Calculated properties

* Ca3IrAl3Si2, (10-10) slab, ≈12-Å-thick layer, indices in the ordered crystal's lattice basis: HSE06 mean density of states in a window of roughly ±0.2 eV centred on EF 0.468 states/eV per atom
* α-NiMoO4, nitrogen substituting for oxygen (site 3 of 5), 3.12% N substitution: HSE03 (remark: doubtful) calculated widest band gap in the vicinity of the Fermi level 1.596 eV [experimental value: undoped NiMoO4 (C2/m): optical gap = 2.81 eV (powder, UV-Vis diffuse reflectance)]
* BaTiO3 (space group P21/m): r2SCAN calculated Eg 4.2 eV [experimental value: BaTiO3 (perovskite, P4mm): band gap = 3.3 eV (approximate)]
* CaGa4 (space group I4/mmm): BEEF-vdW mean density of states in a window of roughly ±0.4 eV centred on EF 0.253 states/eV per atom
* trigonal BaSi2, neutral barium-site vacancy, barium-rich, 27 atoms/cell: OFR2 (remark: doubtful: it includes the strain energy of another functional's geometry) formation energy E_f 2.7 eV
* beta-PbO2 (space group P42/mnm), gallium substituting for lead, 1 of 8 replaced: PET-OMat-S (machine-learned potential) ΔE_sub -0.5 eV
* PdSi2P3 (space group Imm2), sulfur substituting for phosphorus (next to 2 Pd and 2 Si), 1 of 15 replaced: WC (remark: doubtful: the average over energy may be far from the value at the Fermi level itself, and can even change the other way) mean density of states in a window of roughly ±0.4 eV centred on EF 0.169 states/eV per atom
* BaGaAl(11-20) surface (space group P-6m2), t_film = 4.4 Å: PBEsol+D3(BJ) vacuum work function 2.9 eV
* Zr2Ti4TaMoGe4 (space group I4mm): TM mean density of states in a window of roughly ±0.4 eV centred on EF 0.733 states/eV per atom
* SrScCuSSe2 (space group Cmcm): PBEsol calculated lowest direct band-gap energy E_dir 0.963 eV
* TaWMo2 (space group Imm2): LDA (VWN) mean density of states in a window of roughly ±0.2 eV centred on EF 0.443 states/eV per atom, mean Fermi velocity ⟨vF⟩ 7.396 10⁵ m/s
* ScAgGa (space group P-6m2): r2SCAN mean density of states in a window of roughly ±0.4 eV centred on EF 0.562 states/eV per atom
* Ca2Cu4ZnGe3 (space group P-4m2), neutral interstitial carbon, 30-atom host supercell: HSE06 mean density of states in a window of roughly ±0.4 eV centred on EF 0.293 states/eV per atom
* Cr6PdRh (space group Pm-3): LDA (VWN) mean density of states in a window of roughly ±0.4 eV centred on EF 1.323 states/eV per atom
* Pb5SnS3Se3 (space group P3m1), antimony substituting for sulfur (site 1 of 3), 1 of 9 replaced: r2SCAN calculated widest band gap in the vicinity of the Fermi level 0.343 eV, calculated energy separation between the highest filled and lowest empty states 0.000 eV
* Sr3MnN3 (space group P63/m), phosphorus substituting for nitrogen, 1 of 12 replaced: HSE06 (remark: doubtful: it includes the strain energy of another functional's geometry) ΔE_sub 0.2 eV
* Y6AuAg5(001) surface (space group P2/m), t_film = 7.6 Å: PET-OMat-S (machine-learned potential) surface formation energy 0.9 J m⁻²
* Hf3Ta2C5 (space group C2/m), neutral carbon-site vacancy (site 2 of 3), 30-atom host supercell: PBEsol mean density of states in a window of roughly ±0.4 eV centred on EF 0.243 states/eV per atom
* Co3PtCu3 (space group R3m): r2SCAN formation energy 0.1 eV per atom
* YScIr(001) surface (space group Pnma), t_film = 12.8 Å: HISS (remark: doubtful: it includes the strain energy of another functional's geometry) surface formation energy 1.2 J m⁻²
* PtCuAl4 (space group C2/m), (100) surface, 13.4 Å film: r2SCAN average distance from each atom to its closest neighbor 2.480 Å, geometric slab thickness excluding atomic radii 11.34 Å, shortest interatomic distance 2.431 Å
* SrPb3Cu2O4F4 (space group Amm2): HSE06 calculated Eg 0.0 eV
* Cs2KMoBr6 (space group Fm-3m): revTPSS calculated Eg 1.8 eV
* TeSe2 (space group R-3m), nanosheet, thickness 1 layer: PBEsol+D3(BJ) IP 5.6 eV
* YScCSe(11-20) surface (space group P63mc), t_film = 3.6 Å: PBEsol surface formation energy 1.1 J m⁻²
* NiAgBi2 (space group P-3m1): r2SCAN+rVV10 average volume per atom 22 A^3/atom
* Zr3CuAl3Ge2 (space group P-62m): vdW-DF3-opt2 mean density of states in a window of roughly ±0.4 eV centred on EF 0.375 states/eV per atom
* HfMn2O3 (space group P-62c): SOGGA11 formation energy -1.6 eV per atom
* Sr2GeO4 (space group I4/mmm), neutral strontium interstitial, 35-atom host supercell: PBE0 (remark: doubtful) calculated widest band gap in the vicinity of the Fermi level 3.247 eV
* Mg4In3(0001) surface (space group P63/m), t_film = 10.6 Å: LDA vacuum work function 3.6 eV
* TaMo3Se7Te (space group P3m1), phosphorus substituting for tellurium, 1 of 4 replaced: r2SCAN+D3(BJ) (remark: doubtful: the cells may differ in a second way, such as a distortion that only some of them made, so their differences needn't come from the stated change) ΔE_sub 0.5 eV
* HfAsP (space group P4/nmm): r2SCAN mean density of states in a window of roughly ±0.2 eV centred on EF 0.327 states/eV per atom